Calculated properties

According to ωB97X-D3(BJ), gaseous NbF5(PMe3)⁺ (doublet, in loosely held pieces, cation of: pentafluoro(trimethylphosphine)niobium) has a zero-point energy E_ZP of 3.421 eV.
According to ωB97X-D3(BJ), gaseous BCl2(iPr-amd)⁻ (doublet, anion of: dichloro(N,N'-diisopropylacetamidinato)borane) has a zero-point energy E_ZP of 6.816 eV.